Calculated properties

We ran PBE+D3(BJ) on Sn2P2IBr (Cm) (remark: doubtful: it includes the strain energy of another functional's geometry) and found that its E_form is -0.2 eV atom⁻¹. When monoclinic W2TeSSe2 (Pm) is calculated with DFT (r2SCAN) (remark: doubtful: it includes the strain energy of another functional's geometry), the E_form is -0.5 eV atom⁻¹. We ran MS2 on trigonal Zn2PBr (P3m1) (remark: doubtful: it includes the strain energy of another functional's geometry) and found that its E_form is -0.3 eV atom⁻¹. We ran SCAN on monoclinic Mo3WS2Te6 (Pm) (remark: doubtful: it includes the strain energy of another functional's geometry) and found that its E_form is -0.4 eV atom⁻¹. We ran DFT (r2SCAN) on trigonal Ga2ScLa3Te9 (P31m) (remark: doubtful: it includes the strain energy of another functional's geometry) and found that its E_form is -1.1 eV atom⁻¹. When monoclinic Sn2SSe3 (P2/m) is calculated with PBE+D3(BJ), the E_form is -0.4 eV atom⁻¹. We ran rev-vdW-DF2 on monoclinic SnTiS4 (C2/m) (remark: doubtful: it includes the strain energy of another functional's geometry) and found that its E_form is -0.9 eV atom⁻¹. We ran DFT (PBE) on orthorhombic TiSiO4 (titanium orthosilicate) (Cmmm) and found that its E_form is -2.8 eV atom⁻¹.